Simulation summary

| crystal | case | functional | remark | result |
|---|---|---|---|---|
| loss of cyclopentadienyl from Al(N(CH3)2)2(Cp)* to give Al(N(CH3)2)2* and (Cp)* on the Al termination of NiAl(100) | - | rev-vdW-DF2 | - | Al-C distance in the transition state (breaking bond) 2.49 Å; magnitude of the transition state's imaginary frequency (rigid slab) 328 cm-1; net Bader charge on the adsorbate in the transition state -2.97 e; zero-point correction to the forward barrier -0.12 eV |
| the reaction Al(CH3CH(CH2)CH3)3* → Al(CH3CH(CH2)CH3)2* + CH3CH(CH2)CH3* on Al/Cu-terminated η2-CuAl(001) (axes b < c < a) | - | rev-vdW-DF2 | - | Al-C distance in the transition state (breaking bond) 2.63 Å; magnitude of the transition state's imaginary frequency (rigid slab) 91 cm-1; net Bader charge on the adsorbate in the transition state -0.37 e; zero-point correction to the forward barrier -0.02 eV |
| reaction Al(CH3)2(Cp)* → Al(CH3)(Cp)* + CH3* on Al-terminated D023-ZrAl3(110) | - | rev-vdW-DF2 | the saddle has no imaginary mode on a rigid slab | Al-C distance in the transition state (breaking bond) 2.35 Å; net Bader charge on the adsorbate in the transition state -1.17 e; zero-point correction to the forward barrier -0.01 eV |
| AlH(CH3)2* → AlH(CH3)* + CH3* on Cl-precovered (7.8 nm⁻²) Al/Ir-terminated IrAl(110) | 1.02 nm² cell | rev-vdW-DF2 | the saddle has no imaginary mode on a rigid slab; the surface itself rearranges; the layer rearranges into a higher form than its reference, and a lower one may exist; the barrier may be too low, as DFT didn't follow the whole path | Al-C distance in the transition state (breaking bond) 2.98 Å; net Bader charge on the adsorbate in the transition state 0.62 e; zero-point correction to the forward barrier 0.00 eV |